Calculated properties

1. In-Zn-O in the amorphous phase (In:Zn at. ratio 1:2), O atom (bonded to 4 Zn at 1.97 to 2.02 Å), defect-free, quenched sample 1: LAK on r2SCAN geometries (remark: such values missed their lab check; a learned potential made the glass) quadrupole coupling C_Q of ¹⁷O 2.48 MHz
2. Nb vacancy on Al/Nb-terminated D022 Al3Nb(112), ideal cut: r2SCAN meta-GGA (remark: not checked against measurements; a lower path may exist; uses lower magnetic states in which it wasn't relaxed) magnitude of the saddle's imaginary frequency (along [11-1]) 1.9 THz
3. Mo2C (Pbcn), Co on C's site: r2SCAN meta-GGA Bader charge of Co -0.67 e, magnetic moment of Co 0.0 μB, relaxation volume 8.2 Å³, shortest Co-Mo distance 2.16 Å
4. P at the Σ5 (001) twist GB in fcc Ir, one solute atom per 0.74 nm²: DFT (PBEsol) (remark: only its sign in r2SCAN was checked against measurements) Rice-Wang change in the work of separation per solute atom (negative if embrittling) (solute at its most stable site on either fracture surface) -2.67 eV